Relaxed structures from a DFT study of interstitial H near the interface of SiO2 on GaN(1-100)

They can include metastable forms and reference structures, such as a clean host or a free molecule. Learned potentials proposed many of the starting structures, and made any amorphous part.

A periodic cell (Ga160H9N160O140Si70, charge -1), relaxed in HSE06:
539
Lattice="12.7344 10.3688 0 -12.7344 10.3688 0 -0.7418 0.9081 25.2844" pbc="T T T"
N -1.839 4.706 0.425
N -1.84 15.073 0.418
Ga -1.829 2.731 0.605
N 4.574 4.838 0.636
Ga 1.391 8.048 0.609
N -11.273 10.041 0.607
N 1.462 10.039 0.608
Ga -1.829 13.099 0.599
N 4.575 15.209 0.634
Ga 1.394 18.419 0.606
Ga 1.404 2.798 0.699
N -5.019 4.611 0.704
N 1.395 4.75 0.678
Ga -1.803 7.938 0.664
Ga -4.995 8.019 0.704
Ga 7.737 8.019 0.702
N -1.884 9.892 0.653
N 10.851 9.893 0.658
Ga 1.404 13.166 0.696
N -5.022 14.982 0.703
N 1.396 15.118 0.675
Ga -1.802 18.306 0.659
Ga -8.182 8.058 0.808
Ga 4.55 8.055 0.806
N -8.112 10.014 0.834
N 4.621 10.012 0.832
Ga -8.141 13.25 0.812
Ga 4.594 13.25 0.81
N -5.037 9.989 0.911
N 7.697 9.99 0.91
Ga -5.003 13.069 0.948
Ga 7.732 13.067 0.948
Ga -0.215 0.241 1.507
Ga -0.251 5.427 1.481
Ga -0.215 10.61 1.505
Ga -3.396 15.734 1.549
Ga -0.252 15.795 1.476
N -0.223 2.191 1.581
Ga -3.396 5.364 1.552
Ga 2.968 5.482 1.602
N -3.392 7.313 1.633
N -0.185 7.379 1.593
N -0.224 12.56 1.578
Ga 2.969 15.851 1.599
N -3.392 17.683 1.627
N -0.182 17.749 1.587
Ga -6.563 5.427 1.658
Ga 6.17 5.428 1.658
N -6.574 7.37 1.689
N 2.917 7.424 1.672
N 6.157 7.37 1.687
Ga -3.388 10.584 1.729
Ga 9.346 10.583 1.732
Ga -9.748 10.653 1.698
Ga 2.986 10.652 1.697
N -3.33 12.528 1.728
N 9.404 12.527 1.73
N -9.752 12.603 1.69
N 2.982 12.603 1.688
N 2.921 17.793 1.671
Ga -6.587 10.639 1.843
Ga 6.146 10.637 1.842
N -6.621 12.577 1.839
N 6.113 12.576 1.837
N -0.23 15.157 3.35
Ga -0.223 2.824 3.424
N -3.385 4.775 3.421
N -0.229 4.787 3.354
N 2.972 4.811 3.438
Ga -0.203 8.008 3.431
N -0.207 9.973 3.378
Ga -0.225 13.194 3.421
N -3.386 15.145 3.418
N 2.973 15.18 3.434
Ga -0.201 18.376 3.427
N -0.206 20.342 3.379
Ga -3.362 2.821 3.527
Ga 2.968 2.855 3.511
Ga -9.79 8.026 3.501
Ga -6.574 7.999 3.528
Ga -3.383 7.971 3.472
Ga 2.94 8.026 3.503
Ga 6.158 7.999 3.528
Ga 9.351 7.971 3.47
N -3.382 9.93 3.528
N 9.352 9.93 3.529
N -9.767 9.983 3.502
N 2.965 9.984 3.501
Ga -3.362 13.193 3.526
Ga 2.967 13.224 3.508
N -6.581 15.172 3.496
N 6.155 15.171 3.495
N -6.584 9.949 3.612
N 6.148 9.95 3.612
Ga -6.584 13.223 3.614
Ga 6.15 13.221 3.612
Ga 1.353 5.428 4.346
Ga 1.353 15.798 4.342
N -1.772 2.18 4.412
N 1.358 2.207 4.381
Ga -4.964 5.42 4.396
Ga -1.788 5.418 4.353
Ga 4.548 5.443 4.406
N -8.193 7.388 4.422
N -4.97 7.365 4.422
N -1.777 7.368 4.39
N 1.355 7.38 4.413
N 4.536 7.388 4.418
N 7.763 7.367 4.418
Ga -11.381 10.619 4.377
Ga -1.772 10.592 4.386
Ga 1.352 10.619 4.375
Ga 10.963 10.59 4.389
N -1.773 12.55 4.412
N -4.958 12.557 4.449
N 1.356 12.575 4.379
N 7.775 12.555 4.448
Ga -4.964 15.792 4.397
Ga -1.789 15.789 4.352
Ga 4.548 15.811 4.404
N -1.775 17.739 4.384
N 1.361 17.749 4.405
Ga -8.193 10.617 4.462
Ga -4.963 10.597 4.459
Ga 4.54 10.616 4.462
Ga 7.771 10.594 4.461
N -8.196 12.572 4.46
N 4.537 12.572 4.458
Ga -1.793 2.824 6.242
Ga 1.365 2.834 6.223
N -4.97 4.781 6.232
N -1.796 4.782 6.2
N 1.365 4.79 6.193
N 4.559 4.795 6.238
Ga -1.778 8.005 6.238
N -11.364 9.975 6.213
N -1.783 9.96 6.224
N 1.366 9.972 6.211
N 10.953 9.961 6.225
Ga -1.794 13.199 6.242
Ga 1.361 13.204 6.221
N -4.971 15.153 6.233
N -1.797 15.154 6.199
N 1.365 15.159 6.188
N 4.56 15.163 6.237
Ga -1.778 18.373 6.236
Ga 1.377 18.386 6.243
Ga -8.185 8.015 6.268
Ga -4.974 8.007 6.262
Ga 1.369 8.016 6.253
Ga 4.542 8.017 6.263
Ga 7.759 8.005 6.263
N -8.186 9.966 6.273
N -4.973 9.958 6.277
N 4.545 9.969 6.274
N 7.761 9.96 6.278
Ga -8.179 13.211 6.278
Ga -4.965 13.201 6.277
Ga 4.552 13.209 6.277
Ga 7.769 13.194 6.275
Ga 2.953 5.431 7.141
N 6.138 7.377 7.148
N -9.782 12.563 7.146
N 2.949 12.563 7.144
Ga 2.95 15.799 7.138
N -3.368 17.74 7.147
N -0.212 2.19 7.154
Ga -3.376 5.413 7.157
Ga -0.215 5.421 7.151
N -6.583 7.373 7.164
N -3.368 7.366 7.155
N -0.2 7.374 7.202
N 2.949 7.383 7.198
Ga -9.784 10.608 7.163
Ga -6.582 10.605 7.164
Ga -3.37 10.603 7.162
Ga -0.206 10.603 7.16
Ga 2.946 10.607 7.162
Ga 6.153 10.604 7.167
Ga 9.365 10.594 7.171
N -6.571 12.562 7.163
N -3.376 12.559 7.183
N -0.214 12.557 7.153
N 6.162 12.563 7.16
N 9.358 12.555 7.181
Ga -6.568 15.797 7.158
Ga -3.376 15.79 7.165
Ga -0.216 15.796 7.15
Ga 6.166 15.79 7.152
N -0.186 17.747 7.18
N 2.957 17.752 7.195
Ga -0.207 20.971 7.164
Ga -0.223 2.826 8.985
N -3.379 4.774 8.996
N -0.219 4.786 8.99
N 2.956 4.792 8.97
Ga -6.589 8.008 9.005
Ga -3.362 8.006 8.988
Ga 6.137 8.014 8.995
N -9.773 9.967 8.985
N -6.587 9.958 8.98
N -3.379 9.96 8.987
N -0.204 9.956 8.987
N 2.951 9.966 8.985
N 6.145 9.968 8.983
N 9.357 9.962 8.996
Ga -9.769 13.203 8.971
Ga -6.563 13.21 8.996
Ga -3.389 13.205 9.028
Ga -0.226 13.204 8.983
Ga 2.957 13.202 8.97
Ga 6.168 13.199 8.993
Ga 9.346 13.187 9.026
N -6.563 15.157 8.989
N -3.379 15.15 9
N -0.218 15.156 8.984
N 2.955 15.16 8.966
N 6.172 15.155 8.988
Ga -3.363 18.364 9.001
Ga -0.169 18.384 9.039
N -0.203 20.337 8.992
Ga -0.179 8.009 9.058
Ga 2.955 8.02 9.06
Ga 2.959 18.389 9.056
N 7.733 7.361 9.815
N -1.796 2.19 9.939
N 1.374 2.176 9.859
Ga -4.965 5.394 9.934
Ga 1.373 5.448 9.909
Ga 4.565 5.438 9.876
N -4.968 7.349 9.857
N -1.78 7.356 9.949
Ga -11.352 10.578 9.931
Ga -8.18 10.59 9.905
Ga -4.994 10.616 9.872
Ga -1.788 10.6 9.908
Ga 1.378 10.576 9.935
Ga 4.549 10.589 9.9
Ga 7.746 10.602 9.894
Ga 10.941 10.59 9.935
N -8.165 12.55 9.866
N 1.367 12.541 9.86
N -4.992 12.565 9.945
N -1.798 12.553 9.933
N 4.564 12.552 9.86
N 7.74 12.568 9.945
Ga 1.366 15.82 9.906
Ga 4.558 15.801 9.871
N -1.744 17.738 9.895
Ga -1.803 5.4 9.953
N -8.18 7.383 9.973
N 4.545 7.387 9.973
Ga -4.961 15.788 9.954
Ga -1.804 15.794 9.966
N 1.399 7.393 10.077
N 1.41 17.765 10.068
Ga 1.38 2.867 11.638
Ga -4.962 8.025 11.642
Ga 1.373 13.237 11.638
N 1.365 4.83 11.718
N 4.563 4.8 11.677
Ga 7.82 7.997 11.656
N -11.341 9.93 11.745
N -8.198 9.949 11.72
N -1.784 9.941 11.721
N -5.012 9.967 11.669
N 4.529 9.957 11.711
N 7.729 9.962 11.691
Ga -8.175 13.214 11.667
Ga 4.555 13.208 11.662
N 1.364 15.198 11.713
N 4.561 15.165 11.671
Ga -1.797 2.829 11.78
N -4.947 4.765 11.79
N -1.826 4.786 11.804
Ga -8.16 8.015 11.839
Ga -1.774 7.995 11.771
Ga 4.597 8.021 11.843
N 1.385 9.922 11.755
N 10.943 9.943 11.754
Ga -5.019 13.196 11.811
Ga -1.79 13.21 11.773
Ga 7.725 13.184 11.81
N -4.961 15.112 11.791
N -1.807 15.129 11.793
Ga -1.823 18.343 11.768
Ga 1.42 8.004 12.016
Ga 1.391 18.378 12.009
N -3.399 17.668 12.396
N -9.781 12.592 12.515
N 2.95 12.589 12.511
N -0.157 2.143 12.611
N -6.484 7.321 12.603
N 6.258 7.332 12.608
N -3.413 7.41 12.642
Ga 6.14 10.542 12.644
Ga -3.408 10.573 12.588
N -3.394 12.498 12.63
N -0.161 12.5 12.616
N 9.341 12.496 12.621
Ga 6.147 15.732 12.643
Ga 2.98 15.772 12.648
Ga -0.212 5.357 12.749
Ga 2.994 5.409 12.655
Ga -6.6 10.537 12.661
Ga -0.2 10.537 12.688
Ga 9.319 10.524 12.654
Ga -9.772 10.608 12.707
Ga 2.966 10.607 12.707
N -6.644 12.495 12.726
N 6.093 12.507 12.716
Ga -6.572 15.747 12.65
Ga -0.226 15.74 12.744
Ga -0.196 20.906 12.684
Ga -3.394 5.428 12.803
Ga -3.386 15.865 12.801
N -0.24 7.314 12.906
N -0.245 17.692 12.895
N 3.11 7.367 13.102
N 3.106 17.731 13.092
H -3.364 12.789 13.607
H 9.36 12.751 13.608
O 2.901 14.803 14.147
Si 0.043 2.751 14.242
O 2.876 4.439 14.151
Si -6.363 7.953 14.247
Si 6.396 8.002 14.237
Si -3.518 8.167 14.246
O -6.639 9.522 14.18
O 6.025 9.556 14.165
O -3.573 9.759 14.182
H -9.832 10.279 14.19
H 2.878 10.271 14.189
Si 0.045 13.129 14.239
Si -9.839 13.224 14.157
Si 2.899 13.219 14.153
O -0.154 14.708 14.243
O -6.766 14.772 14.176
O 5.987 14.768 14.174
O -0.193 4.329 14.252
O -0.236 9.607 14.264
Si -6.983 13.203 14.324
Si 5.758 13.197 14.32
O -0.126 19.988 14.259
O 9.072 10.122 14.383
Si -0.588 8.069 14.506
Si -0.632 18.484 14.468
O -3.303 5.057 14.591
O -3.241 15.374 14.578
O 1.512 2.297 14.785
O -8.464 12.715 14.818
O 1.514 12.659 14.777
O 4.276 12.707 14.809
O -2.204 18.347 14.787
O -7.528 7.069 14.938
O 5.236 7.1 14.938
Si 3.661 7.487 14.877
O -4.907 7.592 14.883
O -2.13 7.744 14.932
O 7.837 7.766 14.91
Si 3.631 17.844 14.862
O -1.066 1.913 15.06
O -1.086 12.324 15.066
Si 9.147 8.736 15.185
O -6.073 12.537 15.446
O 6.666 12.538 15.449
O -9.046 8.904 15.669
O 3.685 8.916 15.689
O 0.034 17.727 15.734
O 2.877 6.45 15.835
O 0.16 7.385 15.755
O 2.825 16.822 15.814
Si -3.358 15.107 16.146
Si -3.4 4.721 16.155
O -4.864 4.171 16.53
O -4.814 14.521 16.509
Si -1.398 2.293 16.585
O -2.401 3.521 16.556
H 9.159 8.979 16.625
Si -1.357 12.703 16.606
O -2.322 13.963 16.643
Si -5.459 13.099 16.821
Si 7.234 13.109 16.84
O -4.489 11.871 17.144
O 8.19 11.891 17.225
O -3.138 16.294 17.233
O -0.03 2.747 17.296
O -3.109 5.864 17.26
Si -8.843 9.144 17.272
Si 3.899 9.163 17.289
O 0.055 13.091 17.273
Si 0.058 17.951 17.342
Si 0.104 7.583 17.372
O -1.956 11.442 17.415
O 10.731 11.401 17.389
Si 2.751 16.776 17.441
Si 2.8 6.418 17.461
O 0.415 19.516 17.539
O 0.404 9.158 17.585
O -9.933 10.283 17.643
O 2.796 10.292 17.663
O 1.257 6.584 17.917
O -9.132 7.691 17.945
O 1.208 16.944 17.884
O 3.635 7.709 17.968
O -7.452 9.6 17.991
O 5.283 9.631 18.014
O 3.431 5.102 18.148
O -6.422 13.364 18.075
O 6.239 13.379 18.068
O 3.371 15.453 18.128
O -1.24 7.28 18.192
Si -3.374 11.465 18.191
Si 9.35 11.499 18.227
O -1.269 17.691 18.206
Si -11.295 9.97 18.457
Si 1.441 9.983 18.49
Si -2.608 6.543 18.627
Si -2.64 16.949 18.617
Si 0.437 2.495 18.815
O -3.693 10.032 18.782
Si 0.428 12.868 18.823
O 9.019 10.113 18.908
O -11.937 11.314 19.03
O 1.684 3.424 19.07
O -3.782 7.525 19.136
O 0.811 11.328 19.076
O -3.805 17.939 19.135
O 1.627 13.829 19.174
Si 3.111 4.041 19.335
O -3.341 12.604 19.342
O 9.481 12.686 19.32
Si 3.08 14.417 19.347
O -8.55 13.223 19.424
O 4.132 13.208 19.423
Si -6.971 12.948 19.523
Si 5.717 12.96 19.525
Si -7.104 9.858 19.578
Si 5.621 9.874 19.606
O 1.841 9 19.683
O -0.803 13.304 19.75
O 1.837 19.369 19.663
O -0.714 2.928 19.842
Si -4.175 8.918 19.826
O -6.681 11.397 19.8
O 6.031 11.418 19.827
O -2.295 5.617 19.944
Si 8.543 8.938 19.878
O -2.331 16.007 19.925
O -5.79 8.999 20.029
O 6.927 9.014 20.074
Si -2.154 12.776 20.429
Si -2.105 2.417 20.455
O -8.426 9.602 20.501
O 4.303 9.601 20.528
O 6.39 13.804 20.74
O 3.072 4.72 20.792
Si -9.816 8.811 20.827
Si 2.919 8.798 20.847
O -6.304 13.773 20.755
O 3.114 15.11 20.793
O 3.348 17.652 20.945
O 3.345 7.267 20.951
O -1.85 11.304 20.982
O 10.858 11.29 20.982
O -4.561 5.332 21.168
O 5.458 5.784 21.224
O -3.313 9.12 21.201
O -4.582 15.725 21.163
O 5.487 16.203 21.23
Si -2.96 5.095 21.335
O 9.414 9.091 21.253
Si -2.981 15.476 21.317
O -2.617 3.52 21.508
Si 3.865 5.89 21.534
O -2.651 13.896 21.473
Si 6.697 15.167 21.547
Si 3.891 16.287 21.533
Si -6.042 15.152 21.55
O -0.681 9.006 21.78
Si -2.029 9.926 21.797
O -0.678 19.379 21.783
Si -2.032 20.287 21.814
O -10.677 9.199 22.126
O 2.053 9.178 22.146
O -2.382 5.782 22.718
O -2.396 16.147 22.707
Si 0.576 9.308 22.794
Si 0.584 19.687 22.788
O 3.478 5.785 23.114
O -12.422 10.9 23.121
O 0.308 10.89 23.127
O 3.494 16.17 23.109
O -6.024 15.051 23.173
O 6.705 15.054 23.17
O -2.219 10.42 23.317
O 10.529 10.425 23.331
O -4.526 11.048 23.837
O 8.212 11.049 23.838
O -7.308 11.077 23.899
O 5.427 11.079 23.898
O -10.107 11.27 23.86
O 2.627 11.268 23.857
O -4.461 6.606 23.958
O -4.465 16.981 23.959
Si -2.856 6.47 24.116
O -7.099 6.82 24.14
O 5.627 6.812 24.13
Si -2.859 16.838 24.108
O 0.565 18.824 24.147
O 0.549 8.445 24.154
Si -5.831 5.855 24.26
Si -2.992 11.404 24.296
Si 9.744 11.407 24.303
Si -11.639 11.67 24.273
Si 1.095 11.666 24.273
Si -5.834 16.225 24.258
O -2.645 2.6 24.38
O 0.791 2.863 24.379
Si 4.037 6.616 24.372
O -2.296 7.926 24.386
O -2.645 12.965 24.373
O 0.789 13.227 24.377
Si 4.045 16.993 24.374
O -2.292 18.292 24.38
O -9.249 8.103 24.524
O 3.478 8.094 24.525
H -5.692 8.735 24.474
H 7.031 8.735 24.471
Si -8.704 11.675 24.513
Si 4.03 11.674 24.511
Si -5.876 11.542 24.556
Si 6.86 11.542 24.555
O -8.658 13.267 24.556
O 4.075 13.266 24.554
O -5.786 13.113 24.671
O 6.95 13.113 24.669
H 0.684 5.992 24.998
H 0.686 16.36 24.994
